Relaxed structures from a DFT study of Cr on Si's site at the Si core of the Frank partial of vacancy type in SiC (P63mc)

They can include metastable forms and reference structures, such as a clean host or a free molecule. Learned potentials proposed many of the starting structures, and made any amorphous part.

The defect in the perfect supercell (C384CrSi383, charge +1, net moment 1 μB), relaxed in r2SCAN:
768
Lattice="15.992 -20.1532 0 15.992 20.1532 0 0 0 12.3107" pbc="T T T"
C 15.97 -18.274 0
Si 17.789 -17.641 0
C 17.763 -15.75 0
Si 15.988 -15.116 0
C 10.661 -13.228 0
C 15.991 -13.232 0
C 21.323 -13.227 0
Si 14.214 -12.596 0
Si 19.547 -12.597 0
C 8.884 -10.702 0
C 14.215 -10.703 0
C 19.545 -10.703 0
Si 10.661 -10.078 0
Si 15.992 -10.078 0
Si 21.323 -10.078 0
C 10.662 -8.19 0
C 15.992 -8.19 0
C 21.322 -8.19 0
Si 7.109 -7.559 0
Si 12.439 -7.558 0
Si 17.769 -7.559 0
Si 23.099 -7.559 0
C 7.108 -5.664 0
C 12.439 -5.664 0
C 17.769 -5.664 0
C 23.099 -5.664 0
Si 5.333 -5.042 0
Si 10.663 -5.04 0
Si 15.992 -5.04 0
Si 21.321 -5.04 0
Si 26.651 -5.041 0
C 5.332 -3.151 0
C 10.662 -3.151 0
C 15.992 -3.152 0
C 21.322 -3.151 0
C 26.653 -3.15 0
Si 3.56 -2.523 0
Si 8.887 -2.52 0
Si 14.216 -2.52 0
Si 19.545 -2.52 0
Si 24.873 -2.52 0
C 3.563 -0.626 0
C 8.886 -0.625 0
C 14.216 -0.625 0
C 19.546 -0.626 0
C 24.876 -0.625 0
C 30.171 -0.614 0
Si 5.346 0.001 0
Si 10.665 -0.001 0
Si 15.992 -0.001 0
Si 21.321 -0.001 0
Si 26.648 0.002 0
C 5.333 1.888 0
C 10.662 1.887 0
C 15.992 1.887 0
C 21.322 1.887 0
C 26.652 1.888 0
Si 7.114 2.521 0
Si 12.44 2.519 0
Si 17.768 2.518 0
Si 23.097 2.519 0
Si 28.423 2.523 0
C 7.108 4.414 0
C 12.439 4.413 0
C 17.769 4.413 0
C 23.099 4.413 0
C 28.429 4.413 0
Si 5.334 5.04 0
Si 10.663 5.037 0
Si 15.992 5.037 0
Si 21.321 5.037 0
Si 26.649 5.039 0
C 10.662 6.926 0
C 15.992 6.926 0
C 21.322 6.926 0
Si 8.886 7.557 0
Si 14.215 7.556 0
Si 19.545 7.556 0
Si 24.875 7.557 0
C 8.884 9.452 0
C 14.215 9.452 0
C 19.546 9.452 0
Si 10.661 10.075 0
Si 15.992 10.073 0
Si 21.323 10.074 0
C 10.661 11.965 0
C 15.992 11.964 0
C 21.323 11.964 0
Si 12.437 12.593 0
Si 17.77 12.59 0
C 12.438 14.491 0
C 17.769 14.489 0
Si 15.992 15.099 0
C 15.991 17.002 0
Si 14.211 17.615 0
Cr 15.991 20.119 0
C 15.102 -15.743 1.54
Si 13.321 -15.114 1.539
Si 18.658 -15.117 1.542
C 13.326 -13.229 1.539
C 18.656 -13.231 1.537
Si 11.548 -12.595 1.539
Si 16.88 -12.596 1.539
C 11.55 -10.702 1.539
C 16.88 -10.704 1.538
C 22.211 -10.702 1.539
Si 7.996 -10.078 1.539
Si 13.326 -10.077 1.539
Si 18.657 -10.078 1.538
C 7.996 -8.189 1.539
C 13.327 -8.19 1.539
C 18.657 -8.19 1.539
C 23.988 -8.189 1.539
Si 9.774 -7.558 1.539
Si 15.104 -7.558 1.539
Si 20.434 -7.559 1.539
Si 25.764 -7.559 1.539
C 9.773 -5.664 1.539
C 15.104 -5.664 1.539
C 20.434 -5.664 1.539
C 25.765 -5.663 1.539
Si 7.998 -5.041 1.539
Si 13.327 -5.04 1.539
Si 18.657 -5.04 1.539
Si 23.986 -5.04 1.539
C 2.668 -3.151 1.539
C 7.997 -3.151 1.539
C 13.327 -3.151 1.539
C 18.657 -3.151 1.539
C 23.988 -3.151 1.539
C 29.319 -3.146 1.539
Si 6.223 -2.521 1.539
Si 11.551 -2.52 1.539
Si 16.88 -2.52 1.539
Si 22.209 -2.52 1.539
Si 27.536 -2.52 1.539
C 6.223 -0.625 1.54
C 11.551 -0.625 1.539
C 16.881 -0.626 1.539
C 22.211 -0.625 1.539
C 27.537 -0.624 1.54
Si 2.696 0.01 1.539
Si 8.002 -0.001 1.539
Si 13.328 -0.001 1.539
Si 18.657 -0.001 1.539
Si 23.985 -0.001 1.539
C 2.669 1.889 1.541
C 7.998 1.888 1.539
C 13.327 1.887 1.539
C 18.657 1.887 1.539
C 23.987 1.887 1.539
C 29.313 1.89 1.543
Si 4.453 2.524 1.54
Si 9.776 2.519 1.539
Si 15.104 2.518 1.539
Si 20.433 2.519 1.539
Si 25.76 2.521 1.539
C 4.442 4.414 1.538
C 9.774 4.413 1.539
C 15.104 4.413 1.539
C 20.434 4.413 1.539
C 25.764 4.414 1.539
Si 7.998 5.038 1.539
Si 13.327 5.037 1.539
Si 18.657 5.037 1.539
Si 23.985 5.038 1.539
C 7.996 6.926 1.539
C 13.327 6.926 1.539
C 18.657 6.926 1.539
C 23.988 6.926 1.539
Si 6.221 7.558 1.539
Si 11.55 7.557 1.539
Si 16.88 7.556 1.539
Si 22.21 7.557 1.539
C 11.55 9.452 1.539
C 16.88 9.452 1.539
C 22.211 9.452 1.539
Si 7.996 10.075 1.539
Si 13.326 10.073 1.539
Si 18.657 10.073 1.539
C 13.326 11.964 1.539
C 18.658 11.964 1.539
Si 15.103 12.59 1.539
Si 20.435 12.592 1.539
C 15.103 14.489 1.539
C 20.435 14.49 1.539
Si 13.325 15.108 1.538
Si 18.66 15.106 1.54
Si 16.883 17.607 1.545
Si 15.091 -17.633 1.562
C 0.916 -0.643 1.556
Si 29.303 0.011 1.565
C 15.993 -18.265 3.083
Si 17.772 -17.631 3.082
C 17.768 -15.742 3.079
Si 15.993 -15.114 3.08
C 10.661 -13.227 3.078
C 15.991 -13.229 3.077
C 21.323 -13.227 3.077
Si 14.214 -12.595 3.078
Si 19.547 -12.597 3.078
C 8.884 -10.701 3.078
C 14.215 -10.703 3.078
C 19.545 -10.703 3.077
Si 10.661 -10.077 3.078
Si 15.992 -10.077 3.077
Si 21.323 -10.078 3.077
C 10.662 -8.19 3.078
C 15.992 -8.19 3.077
C 21.322 -8.19 3.078
Si 7.109 -7.559 3.078
Si 12.439 -7.558 3.078
Si 17.769 -7.558 3.078
Si 23.099 -7.559 3.078
C 7.108 -5.664 3.078
C 12.439 -5.664 3.078
C 17.769 -5.664 3.078
C 23.099 -5.664 3.078
Si 5.333 -5.042 3.078
Si 10.663 -5.04 3.078
Si 15.992 -5.04 3.078
Si 21.322 -5.04 3.078
Si 26.651 -5.041 3.078
C 5.332 -3.151 3.078
C 10.662 -3.151 3.078
C 15.992 -3.152 3.078
C 21.322 -3.151 3.078
C 26.653 -3.15 3.078
Si 3.559 -2.523 3.08
Si 8.887 -2.52 3.078
Si 14.216 -2.52 3.078
Si 19.545 -2.52 3.078
Si 24.873 -2.521 3.078
C 3.559 -0.626 3.08
C 8.886 -0.625 3.078
C 14.216 -0.625 3.078
C 19.546 -0.626 3.078
C 24.875 -0.625 3.078
C 30.207 -0.626 3.083
Si 5.341 0 3.079
Si 10.664 -0.001 3.078
Si 15.992 -0.002 3.078
Si 21.321 -0.001 3.078
Si 26.646 0.001 3.082
Si 31.971 0.01 3.094
C 5.333 1.888 3.078
C 10.662 1.887 3.078
C 15.992 1.887 3.078
C 21.322 1.887 3.078
C 26.651 1.888 3.079
Si 7.112 2.52 3.078
Si 12.44 2.519 3.078
Si 17.768 2.518 3.078
Si 23.097 2.519 3.078
Si 28.421 2.525 3.085
C 7.108 4.414 3.077
C 12.438 4.413 3.078
C 17.769 4.413 3.078
C 23.099 4.413 3.078
C 28.428 4.414 3.079
Si 5.333 5.039 3.079
Si 10.663 5.037 3.078
Si 15.992 5.037 3.078
Si 21.321 5.037 3.078
Si 26.649 5.04 3.078
C 10.662 6.926 3.078
C 15.992 6.926 3.078
C 21.322 6.926 3.078
Si 8.885 7.557 3.078
Si 14.215 7.556 3.078
Si 19.545 7.556 3.078
Si 24.875 7.558 3.078
C 8.884 9.452 3.078
C 14.215 9.452 3.078
C 19.546 9.452 3.078
Si 10.661 10.075 3.078
Si 15.992 10.073 3.078
Si 21.323 10.074 3.078
C 10.661 11.965 3.078
C 15.992 11.964 3.078
C 21.323 11.964 3.078
Si 12.437 12.593 3.078
Si 17.77 12.591 3.078
C 12.438 14.492 3.077
C 17.769 14.489 3.078
Si 15.992 15.105 3.08
C 15.99 16.999 3.08
Si 14.213 17.63 3.082
Si 15.1 -17.629 4.623
C 15.103 -15.739 4.617
Si 13.324 -15.112 4.617
Si 18.66 -15.114 4.618
C 13.326 -13.227 4.617
C 18.657 -13.228 4.616
Si 11.548 -12.595 4.617
Si 16.881 -12.595 4.617
C 11.55 -10.702 4.616
C 16.88 -10.703 4.616
C 22.211 -10.702 4.616
Si 7.996 -10.078 4.616
Si 13.326 -10.077 4.616
Si 18.657 -10.078 4.616
C 7.996 -8.189 4.616
C 13.327 -8.19 4.616
C 18.657 -8.19 4.616
C 23.988 -8.189 4.616
Si 9.774 -7.558 4.616
Si 15.104 -7.558 4.616
Si 20.434 -7.558 4.616
Si 25.764 -7.559 4.616
C 9.773 -5.664 4.616
C 15.104 -5.664 4.616
C 20.434 -5.664 4.616
C 25.765 -5.663 4.616
Si 7.998 -5.041 4.617
Si 13.327 -5.04 4.616
Si 18.657 -5.04 4.616
Si 23.986 -5.04 4.616
C 2.666 -3.151 4.616
C 7.997 -3.151 4.616
C 13.327 -3.151 4.616
C 18.657 -3.151 4.616
C 23.988 -3.151 4.616
C 29.318 -3.151 4.617
Si 6.223 -2.521 4.617
Si 11.551 -2.52 4.616
Si 16.88 -2.52 4.616
Si 22.209 -2.52 4.616
Si 27.539 -2.521 4.617
C 0.891 -0.627 4.615
C 6.221 -0.626 4.617
C 11.551 -0.625 4.617
C 16.881 -0.626 4.616
C 22.21 -0.625 4.616
C 27.541 -0.625 4.617
Si 2.671 0 4.618
Si 8.001 -0.001 4.617
Si 13.328 -0.001 4.616
Si 18.657 -0.002 4.616
Si 23.984 -0.001 4.617
Si 29.312 0.001 4.623
C 2.667 1.887 4.617
C 7.997 1.887 4.617
C 13.327 1.887 4.616
C 18.657 1.887 4.616
C 23.986 1.888 4.617
C 29.318 1.888 4.618
Si 4.447 2.521 4.617
Si 9.776 2.519 4.617
Si 15.104 2.518 4.616
Si 20.433 2.519 4.616
Si 25.759 2.521 4.618
C 4.443 4.413 4.616
C 9.773 4.413 4.616
C 15.104 4.413 4.616
C 20.434 4.413 4.616
C 25.764 4.414 4.617
Si 7.998 5.038 4.617
Si 13.327 5.037 4.616
Si 18.656 5.037 4.616
Si 23.985 5.038 4.617
C 7.996 6.926 4.616
C 13.327 6.926 4.616
C 18.657 6.926 4.616
C 23.987 6.926 4.616
Si 6.22 7.558 4.617
Si 11.55 7.557 4.616
Si 16.88 7.556 4.616
Si 22.21 7.557 4.616
C 11.55 9.452 4.616
C 16.881 9.452 4.616
C 22.211 9.452 4.616
Si 7.996 10.075 4.616
Si 13.326 10.074 4.616
Si 18.657 10.073 4.617
C 13.326 11.965 4.616
C 18.658 11.964 4.617
Si 15.103 12.592 4.617
Si 20.435 12.593 4.617
C 15.103 14.489 4.617
C 20.435 14.49 4.616
Si 13.325 15.111 4.617
Si 18.66 15.11 4.617
Si 16.883 17.628 4.618
Si 15.988 -20.151 6.155
C 15.993 -18.266 6.155
Si 17.771 -17.632 6.155
C 17.769 -15.74 6.155
Si 15.993 -15.113 6.155
C 10.661 -13.227 6.155
C 15.992 -13.228 6.155
C 21.323 -13.228 6.155
Si 14.214 -12.594 6.155
Si 19.547 -12.595 6.155
C 8.884 -10.701 6.155
C 14.215 -10.702 6.155
C 19.546 -10.702 6.155
Si 10.661 -10.077 6.155
Si 15.992 -10.077 6.155
Si 21.323 -10.078 6.155
C 10.662 -8.189 6.155
C 15.992 -8.19 6.155
C 21.323 -8.19 6.155
Si 7.108 -7.559 6.155
Si 12.439 -7.558 6.155
Si 17.769 -7.558 6.155
Si 23.099 -7.558 6.155
C 7.108 -5.663 6.155
C 12.439 -5.664 6.155
C 17.769 -5.664 6.155
C 23.099 -5.664 6.155
Si 5.333 -5.041 6.155
Si 10.663 -5.04 6.155
Si 15.992 -5.04 6.155
Si 21.322 -5.04 6.155
Si 26.651 -5.041 6.155
C 5.332 -3.151 6.155
C 10.662 -3.151 6.155
C 15.992 -3.152 6.155
C 21.322 -3.151 6.155
C 26.653 -3.151 6.155
Si 3.557 -2.522 6.155
Si 8.887 -2.52 6.155
Si 14.216 -2.52 6.155
Si 19.545 -2.52 6.155
Si 24.874 -2.52 6.155
C 3.554 -0.626 6.155
C 8.886 -0.625 6.155
C 14.216 -0.625 6.155
C 19.545 -0.626 6.155
C 24.875 -0.625 6.155
C 30.208 -0.626 6.155
Si 5.335 -0.001 6.155
Si 10.664 -0.001 6.155
Si 15.992 -0.002 6.155
Si 21.321 -0.001 6.155
Si 26.648 0 6.155
C 5.332 1.887 6.155
C 10.662 1.887 6.155
C 15.992 1.887 6.155
C 21.322 1.887 6.155
C 26.652 1.888 6.155
Si 7.111 2.519 6.155
Si 12.44 2.519 6.155
Si 17.768 2.518 6.155
Si 23.096 2.519 6.155
Si 28.425 2.522 6.155
C 7.108 4.413 6.155
C 12.438 4.413 6.155
C 17.769 4.413 6.155
C 23.099 4.413 6.155
C 28.429 4.414 6.155
Si 5.333 5.039 6.155
Si 10.663 5.037 6.155
Si 15.992 5.037 6.155
Si 21.321 5.037 6.155
Si 26.65 5.04 6.155
C 10.661 6.926 6.155
C 15.992 6.926 6.155
C 21.322 6.926 6.155
Si 8.885 7.557 6.155
Si 14.215 7.556 6.155
Si 19.545 7.556 6.155
Si 24.875 7.558 6.155
C 8.884 9.452 6.155
C 14.215 9.452 6.155
C 19.546 9.452 6.155
Si 10.661 10.075 6.155
Si 15.992 10.073 6.155
Si 21.323 10.074 6.155
C 10.661 11.964 6.155
C 15.992 11.964 6.155
C 21.323 11.964 6.155
Si 12.437 12.593 6.155
Si 17.769 12.592 6.155
C 12.438 14.49 6.155
C 17.769 14.49 6.155
Si 15.993 15.11 6.155
C 15.992 17.002 6.155
Si 14.215 17.631 6.155
Si 15.1 -17.629 7.687
C 15.103 -15.739 7.693
Si 13.324 -15.112 7.693
Si 18.66 -15.114 7.692
C 13.326 -13.227 7.694
C 18.657 -13.228 7.694
Si 11.548 -12.595 7.694
Si 16.881 -12.595 7.694
C 11.55 -10.702 7.694
C 16.88 -10.703 7.694
C 22.211 -10.702 7.694
Si 7.996 -10.078 7.694
Si 13.326 -10.077 7.694
Si 18.657 -10.078 7.694
C 7.996 -8.189 7.694
C 13.327 -8.19 7.694
C 18.657 -8.19 7.694
C 23.988 -8.189 7.694
Si 9.774 -7.558 7.694
Si 15.104 -7.558 7.694
Si 20.434 -7.558 7.694
Si 25.764 -7.559 7.694
C 9.773 -5.664 7.694
C 15.104 -5.664 7.694
C 20.434 -5.664 7.694
C 25.765 -5.663 7.694
Si 7.998 -5.041 7.694
Si 13.327 -5.04 7.694
Si 18.657 -5.04 7.694
Si 23.986 -5.04 7.694
C 2.666 -3.151 7.694
C 7.997 -3.151 7.694
C 13.327 -3.151 7.694
C 18.657 -3.151 7.694
C 23.988 -3.151 7.694
C 29.318 -3.151 7.693
Si 6.223 -2.521 7.693
Si 11.551 -2.52 7.694
Si 16.88 -2.52 7.694
Si 22.209 -2.52 7.694
Si 27.539 -2.521 7.693
C 0.891 -0.627 7.695
C 6.221 -0.626 7.693
C 11.551 -0.625 7.694
C 16.881 -0.626 7.694
C 22.21 -0.625 7.694
C 27.541 -0.625 7.693
Si 2.671 0 7.692
Si 8.001 -0.001 7.694
Si 13.328 -0.001 7.694
Si 18.657 -0.002 7.694
Si 23.984 -0.001 7.693
Si 29.312 0.001 7.687
C 2.667 1.887 7.694
C 7.997 1.887 7.694
C 13.327 1.887 7.694
C 18.657 1.887 7.694
C 23.986 1.888 7.694
C 29.318 1.888 7.693
Si 4.447 2.521 7.693
Si 9.776 2.519 7.694
Si 15.104 2.518 7.694
Si 20.433 2.519 7.694
Si 25.76 2.521 7.693
C 4.443 4.413 7.694
C 9.773 4.413 7.694
C 15.104 4.413 7.694
C 20.434 4.413 7.694
C 25.764 4.414 7.694
Si 7.998 5.038 7.694
Si 13.327 5.037 7.694
Si 18.657 5.037 7.694
Si 23.985 5.038 7.694
C 7.996 6.926 7.694
C 13.327 6.926 7.694
C 18.657 6.926 7.694
C 23.987 6.926 7.694
Si 6.22 7.558 7.694
Si 11.55 7.557 7.694
Si 16.88 7.556 7.694
Si 22.21 7.557 7.694
C 11.55 9.452 7.694
C 16.881 9.452 7.694
C 22.211 9.452 7.694
Si 7.996 10.075 7.694
Si 13.326 10.074 7.694
Si 18.657 10.073 7.694
C 13.326 11.965 7.694
C 18.658 11.964 7.694
Si 15.103 12.592 7.693
Si 20.435 12.593 7.694
C 15.103 14.489 7.693
C 20.435 14.49 7.694
Si 13.325 15.111 7.693
Si 18.66 15.11 7.693
Si 16.883 17.628 7.692
C 15.993 -18.265 9.227
Si 17.772 -17.631 9.228
C 17.768 -15.742 9.232
Si 15.993 -15.114 9.23
C 10.661 -13.227 9.233
C 15.991 -13.229 9.233
C 21.323 -13.227 9.233
Si 14.214 -12.595 9.232
Si 19.547 -12.597 9.233
C 8.884 -10.701 9.233
C 14.215 -10.703 9.233
C 19.545 -10.703 9.233
Si 10.661 -10.077 9.233
Si 15.992 -10.078 9.233
Si 21.323 -10.078 9.233
C 10.662 -8.19 9.233
C 15.992 -8.19 9.233
C 21.322 -8.19 9.233
Si 7.109 -7.559 9.233
Si 12.439 -7.558 9.233
Si 17.769 -7.558 9.233
Si 23.099 -7.559 9.233
C 7.108 -5.664 9.233
C 12.439 -5.664 9.233
C 17.769 -5.664 9.233
C 23.099 -5.664 9.233
Si 5.333 -5.042 9.232
Si 10.663 -5.04 9.233
Si 15.992 -5.04 9.233
Si 21.322 -5.04 9.233
Si 26.651 -5.041 9.233
C 5.332 -3.151 9.233
C 10.662 -3.151 9.233
C 15.992 -3.152 9.233
C 21.322 -3.151 9.233
C 26.653 -3.15 9.233
Si 3.559 -2.523 9.231
Si 8.887 -2.52 9.233
Si 14.216 -2.52 9.233
Si 19.545 -2.52 9.233
Si 24.873 -2.521 9.233
C 3.559 -0.626 9.23
C 8.886 -0.625 9.232
C 14.216 -0.625 9.233
C 19.546 -0.626 9.233
C 24.875 -0.625 9.233
C 30.207 -0.626 9.228
Si 5.341 0 9.232
Si 10.664 -0.001 9.233
Si 15.992 -0.002 9.233
Si 21.321 -0.001 9.233
Si 26.646 0.001 9.228
Si 31.971 0.009 9.217
C 5.333 1.888 9.232
C 10.662 1.887 9.233
C 15.992 1.887 9.233
C 21.322 1.887 9.233
C 26.651 1.888 9.232
Si 7.113 2.52 9.232
Si 12.44 2.519 9.233
Si 17.768 2.518 9.233
Si 23.097 2.519 9.233
Si 28.421 2.525 9.225
C 7.108 4.414 9.233
C 12.438 4.413 9.233
C 17.769 4.413 9.233
C 23.099 4.413 9.233
C 28.428 4.415 9.232
Si 5.333 5.039 9.232
Si 10.663 5.037 9.233
Si 15.992 5.037 9.233
Si 21.321 5.037 9.233
Si 26.649 5.04 9.232
C 10.662 6.926 9.233
C 15.992 6.926 9.233
C 21.322 6.926 9.233
Si 8.885 7.557 9.233
Si 14.215 7.556 9.233
Si 19.545 7.556 9.233
Si 24.875 7.558 9.233
C 8.884 9.452 9.233
C 14.215 9.452 9.233
C 19.546 9.452 9.233
Si 10.661 10.075 9.233
Si 15.992 10.073 9.233
Si 21.323 10.074 9.233
C 10.661 11.965 9.233
C 15.992 11.964 9.233
C 21.323 11.964 9.233
Si 12.437 12.593 9.233
Si 17.77 12.591 9.232
C 12.438 14.492 9.233
C 17.769 14.489 9.233
Si 15.992 15.105 9.231
C 15.99 16.999 9.23
Si 14.213 17.63 9.228
Si 15.091 -17.633 10.749
Si 29.303 0.011 10.745
C 15.102 -15.743 10.771
Si 13.321 -15.114 10.771
Si 18.658 -15.117 10.769
C 13.326 -13.229 10.771
C 18.656 -13.231 10.773
Si 11.548 -12.595 10.771
Si 16.88 -12.596 10.772
C 11.55 -10.702 10.772
C 16.88 -10.704 10.772
C 22.211 -10.702 10.772
Si 7.996 -10.078 10.772
Si 13.326 -10.078 10.772
Si 18.657 -10.078 10.772
C 7.996 -8.189 10.772
C 13.327 -8.19 10.772
C 18.657 -8.19 10.772
C 23.988 -8.189 10.772
Si 9.774 -7.558 10.772
Si 15.104 -7.558 10.772
Si 20.434 -7.559 10.772
Si 25.764 -7.559 10.772
C 9.773 -5.664 10.772
C 15.104 -5.664 10.772
C 20.434 -5.664 10.772
C 25.765 -5.663 10.772
Si 7.998 -5.041 10.772
Si 13.327 -5.04 10.772
Si 18.657 -5.04 10.772
Si 23.986 -5.04 10.772
C 2.668 -3.152 10.772
C 7.997 -3.151 10.772
C 13.327 -3.151 10.772
C 18.657 -3.151 10.772
C 23.988 -3.151 10.772
C 29.319 -3.145 10.771
Si 6.223 -2.521 10.771
Si 11.551 -2.52 10.772
Si 16.88 -2.52 10.772
Si 22.209 -2.52 10.772
Si 27.536 -2.52 10.771
C 0.916 -0.643 10.754
C 6.223 -0.625 10.771
C 11.551 -0.625 10.772
C 16.881 -0.626 10.772
C 22.211 -0.625 10.772
C 27.537 -0.624 10.77
Si 2.696 0.01 10.771
Si 8.002 -0.001 10.771
Si 13.328 -0.001 10.772
Si 18.657 -0.001 10.772
Si 23.985 -0.001 10.772
C 2.669 1.889 10.77
C 7.998 1.888 10.772
C 13.327 1.887 10.772
C 18.657 1.887 10.772
C 23.987 1.887 10.772
C 29.313 1.89 10.767
Si 4.453 2.524 10.771
Si 9.776 2.519 10.772
Si 15.104 2.518 10.772
Si 20.433 2.519 10.772
Si 25.76 2.521 10.771
C 4.443 4.414 10.772
C 9.774 4.413 10.772
C 15.104 4.413 10.772
C 20.434 4.413 10.772
C 25.764 4.414 10.771
Si 7.998 5.038 10.771
Si 13.327 5.037 10.772
Si 18.657 5.037 10.772
Si 23.985 5.038 10.772
C 7.996 6.926 10.772
C 13.327 6.926 10.772
C 18.657 6.926 10.772
C 23.988 6.926 10.772
Si 6.221 7.558 10.772
Si 11.55 7.557 10.772
Si 16.88 7.556 10.772
Si 22.21 7.557 10.772
C 11.55 9.452 10.772
C 16.88 9.452 10.772
C 22.211 9.452 10.772
Si 7.996 10.075 10.772
Si 13.326 10.073 10.772
Si 18.658 10.073 10.772
C 13.326 11.964 10.772
C 18.658 11.964 10.772
Si 15.103 12.59 10.771
Si 20.436 12.592 10.771
C 15.103 14.489 10.771
C 20.435 14.49 10.772
Si 13.325 15.108 10.772
Si 18.66 15.106 10.771
Si 16.883 17.607 10.765
